With RPBE//r2SCAN+rVV10, we obtain for the reaction Si(OH)(OtBu)3 → Si(OH)(OtBu)2* + OtBu* (Si(OH)(OtBu)3 = tris(tert-butoxy)(hydroxy)silane) on clean W(110) (supercell area of 1.13 nm²) (remark: not checked against measurements) a ΔEr for forming the adsorbed products from the non-interacting reactants, with the surface annealed of 0.24 eV.

Calculations on the surface reaction SiHN(C(CH₃)(NCH₃))(CH₃)(ads) → SiN(C(CH₃)(NCH₃))(CH₃)(ads) + H(ads) on IrSi(011) with Si termination (lattice parameters b < a < c) with RPBE//rev-vdW-DF2 (remark: not checked against measurements) yield an energy change of the surface reaction, each species adsorbed on its own of -0.25 eV.

With r2SCAN+rVV10//rev-vdW-DF2, we obtain for the reaction CHOH* → COH* + H* on Co/Si-terminated CoSi(100) (remark: not checked against measurements; the slab's lower magnetic state isn't used) an energy change of the surface reaction, each species adsorbed on its own of 0.59 eV.

Calculations on the reaction O-H* + HfCp2Cl2 → O-Hf(C5H5)2Cl* + HCl (HfCp2Cl2 = dichlorobis(cyclopentadienyl)hafnium) at a full inhibitor layer of acetic acid (bound by AcOH + OH* → C2H3O2* + H2O; 3.4 per nm²), less one molecule per cell, on non-crystalline SiO₂ with 4.1 surface OH groups per square nanometer (supercell area of 1.45 nm²) with r2SCAN+rVV10 (remark: not checked against measurements; one patch of a glass that a learned potential made; the slab has a lower form) yield a reaction energy to the adsorbed products, relative to the separated reactants of 0.09 eV.

With rev-vdW-DF2//r2SCAN+rVV10, we obtain for the reaction RuCp2 → C10H9Ru* + H* (by C-H scission; RuCp2 = bis(cyclopentadienyl)ruthenium) at a full inhibitor layer of bis(dimethylamino)dimethylsilane (bound by SiMe2(NMe2)2 → SiC6H17N2* + ½ H2; 1.9 per nm²), less one molecule per cell, on clean Ru(0001) (supercell area of 1.57 nm²) (remark: not checked against measurements) a reaction energy to the adsorbed products, relative to the separated reactants of -1.45 eV.

Calculations on the reaction Ni(iPr-dad)* → Ni* + iPr-dad* on Al/Ni-terminated NiAl(110) (iPr-dad: 1,4-diisopropyl-1,4-diazabutadiene) with optB88-vdW//rev-vdW-DF2 (remark: this method puts whole depositions too far uphill) yield an energy change of the surface reaction, each species adsorbed on its own of 0.27 eV.

With RPBE//rev-vdW-DF2, we obtain for the H-transfer step from adsorbed CH₃C(O)N to the Cu(111) surface, CH₃C(O)N* → CH₂C(O)N* + H* (remark: not checked against measurements) an energy change of the surface reaction, each species adsorbed on its own of 1.62 eV.

Calculations on the reaction C6H6 → C6H5* + H* (by C-H scission) on clean Mo(110) (supercell area of 1.12 nm²) with r2SCAN+rVV10 (remark: not checked against measurements) yield a reaction energy to the adsorbed products, relative to the separated reactants of -2.82 eV.

Calculations on the reaction Si2H5* + H* → SiH2* + SiH4(g) (elimination from an adsorbed fragment; the group's SiH3 leaves with the other site's H, and its Si atom bonds to that site) at two bonded surface atoms (Ge-Si2H5 and Ge-H) on otherwise H-covered Si(110) (1.25 nm² cell) with r2SCAN+rVV10 (remark: not checked against measurements) yield a reaction energy to the separated products of 1.56 eV, a reaction energy (to the adsorbed products, before desorption) of 1.39 eV and an energy of desorption of the volatile reaction product of 0.17 eV.

Calculations on the ligand transfer F* + Si(CH3)4 → CH3* + SiF(CH3)3, which hands CH3 to a top Al atom (originally bonded to 4 F and 2 O) on a-AlOF (cell area 1.39 nm²) with RPBE//r2SCAN+rVV10 (remark: not checked against measurements; one site of one small amorphous model; the ligand ends on another atom; the starting site has a lower form) yield an E_rxn, isolated reactants to isolated products of 0.66 eV and an energy to desorb the gaseous product of -1.22 eV.

Calculations on the elementary step Ir(cyclo[CCH₂CH₂CHCHCH₂CH₂CH])(ads) → Ir(ads) + cyclo[CCH₂CH₂CHCHCH₂CH₂CH](ads) on the Ir(111) surface with RPBE//rev-vdW-DF2 (remark: this method puts whole depositions too far uphill) yield an energy change of the surface reaction, each species adsorbed on its own of 1.54 eV.

With r2SCAN+rVV10//rev-vdW-DF2, we obtain for *CH₂CH → *CH₂C + *H on the Al/Co-terminated CoAl(110) facet (remark: not checked against measurements; the slab's lower magnetic state isn't used) an energy change of the surface reaction, each species adsorbed on its own of -0.62 eV.

Calculations on the reaction CH3CH2C* → CH3CHC* + H* on Ni(111) with optB88-vdW//rev-vdW-DF2 (remark: not checked against measurements) yield an energy change of the surface reaction, each species adsorbed on its own of 0.17 eV.

With optB88-vdW//rev-vdW-DF2, we obtain for the bond scission of adsorbed CH₂C(C)C(CH₂)CH₂ that gives CH₂CCH₂* and CH₂CC* on the Al-terminated (100) surface of RuAl (remark: not checked against measurements) an energy change of the surface reaction, each species adsorbed on its own of 0.30 eV.

Calculations on the etch step (*N)2SiF2 + HF(g) → (*N)SiF3 + *NH (HF breaking the Si-N back bond; once the site has reacted with 1 HF) on non-crystalline Si₃N₄ with surface concentrations [NH₂] = 4.3 nm⁻² and [NH] = 4.3 nm⁻² (fourfold-coordinated Si, initially 1.59/1.61 Å from its F neighbors and 1.73/1.75 Å from its N neighbors, 1.73 Å bond dissociates, 1.16 nm² simulation cell) with RPBE//r2SCAN+rVV10 (remark: not checked against measurements; its edge-sharing tetrahedra may be unusually reactive; one patch of a glass that a learned potential made; one site of one small amorphous model; the surface is metastable, as it has a lower form) yield an energy change on forming the product from the separated reactants of 0.45 eV.

Calculations on the surface reaction cyclo[CH(SiH₃)CHCHCHCH]* → cyclo[CH(SiH₂)CHCHCHCH]* + H* over the Si-terminated (111) plane of NiSi₂ with RPBE//rev-vdW-DF2 (remark: not checked against measurements) yield an energy change of the surface reaction, each species adsorbed on its own of -0.34 eV.

With RPBE//rev-vdW-DF2, we obtain for the bond scission of adsorbed Al(C₂H₅)I₂ that gives AlI₂* and C₂H₅* on the Al-terminated (110) surface of Al₃Ta (remark: this method puts whole depositions too far uphill) an energy change of the surface reaction, each species adsorbed on its own of 0.27 eV.

With RPBE//r2SCAN+rVV10, we obtain for the reaction H(g) + F* → HF(g) (abstraction by a radical) at a surface Ge atom on F-covered Ge(111) (1.25 nm² cell) (remark: not checked against measurements) an energy of reaction between isolated reactants and isolated products of -1.99 eV.

Calculations on the reaction Si-O + HF → Si-F + H-O of one molecule with one Si-O bond in glassy SiO_x at x = 1.75 (Si₄₀O₇₀ structural model) (scission of a representative 1.62 Å bond, with 4 O around the attacked silicon and 2 Si subtending 135° at the leaving oxygen) with rev-vdW-DF2 on r2SCAN+rVV10 geometries (remark: the same calculation in r2SCAN+rVV10 missed its lab check on reaction energies; the glass is a bond-switching model; the attacked bond doesn't fully break) yield an energy of the product minus that of the free molecule plus the empty glass of 0.72 eV.

With r2SCAN on r2SCAN+rVV10 geometries, we obtain for the reaction Si-O + H2 → Si-H + H-O of one molecule with one Si-O bond in Si₃₂P₄O₇₄ model of phosphosilicate glass with one phosphorus atom per eight silicon atoms (scission of a representative 1.62 Å bond, with 4 O around the attacked silicon and 2 Si subtending 137° at the leaving oxygen) (remark: the same calculation in r2SCAN+rVV10 missed its lab check on reaction energies; the glass is a bond-switching model) an energy of the product minus that of the free molecule plus the empty glass of 1.18 eV.

Calculations on the reaction C3H7Cl2Si* + H* → C3H8 + Cl2Si* at a full inhibitor layer of trichloro(propyl)silane (bound by Si(nPr)Cl3 + H* → SiC3H7Cl2* + HCl; 2.7 per nm²) on non-crystalline Al₂O₃ with 7.2 surface OH groups per square nanometer (supercell area of 1.11 nm²) with rev-vdW-DF2//r2SCAN+rVV10 (remark: r2SCAN+rVV10 missed its lab check on layers' densities and losses; one patch of a glass that a learned potential made; the slab has a lower form) yield a reaction energy to the adsorbed products of 2.15 eV, a ΔE_rxn to the separated products of 2.14 eV and a ΔE_des (gaseous product) of -0.02 eV.

Calculations on the reaction Al(C2H5)2* → Al(C2H5)* + C2H5* on Al-terminated Al3Ti(110) with optB88-vdW//rev-vdW-DF2 (remark: this method puts whole depositions too far uphill) yield an energy change of the surface reaction, each species adsorbed on its own of 0.05 eV.

With optB88-vdW//rev-vdW-DF2, we obtain for decomposition of adsorbed CH₂OH to adsorbed CH₂ and adsorbed OH on Si/Ti-terminated Ti₅Si₃(0001) (remark: not checked against measurements; the program warned about an electronic state; its magnetic state may differ from rev-vdW-DF2's) an energy change of the surface reaction, each species adsorbed on its own of -2.10 eV.

Calculations on the reaction RhCp(CO)2* + H* → Rh(CO)2* + CpH* on Al/Rh-terminated RhAl(110) with rev-vdW-DF2 (remark: this method puts whole depositions too far uphill) yield an energy change of the surface reaction, each species adsorbed on its own of -0.46 eV.

With r2SCAN+rVV10//rev-vdW-DF2, we obtain for the reaction (EtCp)* → cyclo[C(CHCH3)CHCHCHCH]* + H* on Si-terminated CoSi2(111) (remark: not checked against measurements) an energy change of the surface reaction, each species adsorbed on its own of -0.17 eV.

Calculations on the reaction Al(N(CH3)2)2I* → Al(N(CH3)2)2* + I* on Al-terminated γ-TiAl(110) with optB88-vdW//rev-vdW-DF2 (remark: this method puts whole depositions too far uphill) yield an energy change of the surface reaction, each species adsorbed on its own of 0.19 eV.

Calculations on the reaction ScCl* → Sc* + Cl* on Al/Sc-terminated Al3Sc(111) precovered with 13.8 Al per nm² (A = 1.16 nm²) with optB88-vdW//rev-vdW-DF2 (remark: this method puts whole depositions too far uphill) yield an energy change of the surface reaction, each species adsorbed on its own of 1.21 eV.

Calculations on the reaction HCl* + O* → OH* + Cl* on Si-terminated C54-TiSi2(111) with optB88-vdW//rev-vdW-DF2 (remark: not checked against measurements) yield an energy change of the surface reaction, each species adsorbed on its own of -0.46 eV.

Calculations on *SiH₂Br → *SiH₂ + *Br on TaSi₂(101̄2) (Si-terminated) with rev-vdW-DF2 (remark: not checked against measurements) yield an energy change of the surface reaction, each species adsorbed on its own of -0.51 eV.

Calculations on the reaction O-H* + MoCl5 → O-MoCl4* + HCl at a full inhibitor layer of bis(dimethylamino)dimethylsilane (bound by SiMe2(NMe2)2 + H* → SiC4H12N* + C2H7N; 1.7 per nm²) on non-crystalline HfO₂ with 6.7 surface OH groups per square nanometer (supercell area of 1.19 nm²) with rev-vdW-DF2//r2SCAN+rVV10 (remark: not checked against measurements; includes a rearrangement of the surface; one patch of a glass that a learned potential made) yield a ΔE, separated reactants → separated products of 0.13 eV.

Calculations on the elementary step CHC(C)O* + * → CCO* + CH* on Rh(211) with r2SCAN+rVV10//rev-vdW-DF2 (remark: not checked against measurements; the slab's lower magnetic state isn't used) yield an energy change of the surface reaction, each species adsorbed on its own of -0.55 eV.

Calculations on *TiF₂ → *TiF + *F on the N/Ti-terminated TiN(100) facet with RPBE//rev-vdW-DF2 (remark: this method puts whole depositions too far uphill) yield an energy change of the surface reaction, each species adsorbed on its own of 1.22 eV.